Calculated properties

compound, space group, system, functional, remark, result, experiment
Hf2ZrSe5Te, Cm, -, r2SCAN+D3(BJ), -, mean distance from Hf to its 6 nearest neighbours 2.720 Å, -
trigonal Ag1 Cs2 H6 Rh1, No. 164, -, HSE06, -, density 4.326 g/cm³; mean distance to the nearest neighbour 2.026 Å; lattice constant a 6.327 Å; lattice constant c 5.344 Å; mean distance from the Cs site to its 9 nearest neighbours 3.204 Å, -
rhombohedral Ga1 Ge1 Mg2, No. 160, -, LDA, -, energy of formation 0.1 eV per atom, -
hexagonal ordered Ba0.75Sr0.25GaSi, No. 187, "ε_[0001] = -1.5%, uniaxial", PBEsol, doubtful, lattice constant a 8.426 Å; shortest distance from Ga to its first shell of neighbours 2.421 Å; longest distance from Ga to its first shell of neighbours 2.445 Å, -
tetragonal Mg1 O4 Se1, No. 82, -, r2SCAN, -, lattice constant a 5.367 Å; lattice constant c 7.710 Å; density 2.501 g/cm³; mean distance to the nearest neighbour 1.688 Å; shortest distance from O to its first shell of neighbours 1.637 Å; longest distance from O to its first shell of neighbours 1.637 Å, -
trigonal Al1 As2 B3 P2, No. 156, under biaxial strain of +1% in the (0001) plane, PET-OMat-S (machine-learned potential), -, volume 15 Å³ per atom, -
FeIr2Rh, I-4m2, at 4 GPa, r2SCAN, -, net moment 0.9 μB per atom, -
Co3Si, P63/mmc, -, r2SCAN, -, lowest optical phonon at the zone centre (negative if imaginary) 49.56 cm⁻¹, -
monoclinic ordered In0.5Ga0.5Se0.25S0.5Te0.25, No. 8, -, r2SCAN+D3(BJ), -, hole mass (harmonic mean over directions) 0.312 m_e; highest zone-centre vibration of the computed cell 324.5 cm⁻¹; energy of mixing from In2Ga2Se3Te and In2Ga2S3Te in the Cm structure -0.456 meV/atom, -
rhombohedral Co1 Ni3, No. 166, "+2.4% biaxial strain parallel to (0001), zero out-of-plane strain", HISS, -, calculated band gap 0.0 eV, -
Sc6Ga2N, Fm-3m, +1% biaxial strain in the (001) plane, PBEsol, -, volume 18 Å³ per atom, -
tetragonal Cu1 Hf1 Ta1 Zr1, No. 139, -, BEEF-vdW, -, energy of formation 0.1 eV per atom, -
In3GaAs3Sb, Pm, +0.75% uniaxial strain along [001], LDA, -, calculated band gap 0.0 eV, -
tetragonal Au1 Cu1 Zn4, No. 123, -, vdW-DF2, -, calculated band gap 0.0 eV, -
hexagonal Al1 Ni1 Sc1, No. 194, -, WC, -, density of states within about 0.2 eV of the Fermi level 0.566 states/eV per atom, -
monoclinic ordered Cd0.25Hg0.25Zn0.5Se, No. 8, "+2% [100] uniaxial strain, lateral dimensions fixed", Stillinger-Weber (force field), without LO-TO splitting, top optical phonon 309 cm⁻¹, -
rhombohedral In1 La1 Se2, No. 160, constrained to the YInSe2 lattice, HSE06, without LO-TO splitting, top optical phonon 173 cm⁻¹, -
tetragonal ordered Mg0.5Zn0.5Te, No. 115, "SL with (m, n) = (2, 2)", r2SCAN, -, density 4.603 g/cm³; mean distance to the nearest neighbour 2.710 Å; lattice constant a 4.431 Å; lattice constant c 12.67 Å; mean distance from Zn to its 4 nearest neighbours 2.669 Å; mean distance from Mg to its 4 nearest neighbours 2.780 Å, -
rhombohedral S2 Sb2 Sn1 Te2, No. 160, -, rVV10, -, elastic constant C44 23.25 GPa; Poisson's ratio (Hill average) 0.273, -
cubic Au1 Ba1 Ga1 La1, No. 216, -, PBEsol, without LO-TO splitting, top optical phonon 115 cm⁻¹, -
cubic Fr2 I6 In1 La1, No. 225, -, SOGGA11, -, volume 68 Å³ per atom, -
tetragonal Be1 Se1, No. 136, "ε_[001] = -2%, uniaxial", r2SCAN, -, lowest optical phonon at the zone centre (negative if imaginary) 41.82 cm⁻¹; mean lattice thermal conductivity at 300 K 40.87 W/(m K); lattice thermal conductivity across the c axis at 300 K 32.97 W/(m K); lattice thermal conductivity along the c axis at 300 K 56.66 W/(m K); mean lattice thermal conductivity at 300 K with a single isotope of each element 52.16 W/(m K), -
rhombohedral Ca1 O3 Zr1, No. 148, -, PET-OMat-S (machine-learned potential), -, bulk modulus 125 GPa, "Ca1 O3 Zr1 (GdFeO3-type perovskite, Pnma): bulk modulus 154 GPa (isothermal, from high-pressure compression)"
Mg2ZnCdPt2O8, Imm2, +0.5% uniaxial strain along [010], r2SCAN, -, static permittivity 10, -